Computed values

Calculations on CaGaIr2Si [#129] with r2SCAN meta-GGA yield a small-sphere absorption in water over the 400–700 nm range of 17 μm²/μm³ and a small-sphere absorption in water over the 700–1350 nm range of 5.0 μm²/μm³.